DFT results

Calculations on a surface Hf atom (bonded to 6 O and H; 3.0 Å below the adsorbate-free surface's top heavy atom) beside intact adsorbed SiH3Cl on amorphous HfO2 with a surface OH density of 6.7 nm⁻² (surface coverage 0.84 nm⁻²) with HSE06 ΔSCF on r2SCAN+rVV10 geometries (remark: its lab check passed, but had no case like this; one small patch, and a learned potential made the glass; at best metastable, as a reacted form is lower; less sure for a transition metal in a compound) yield a ΔBE(Hf 4f7/2) vs. the substrate peak of 0.29 eV.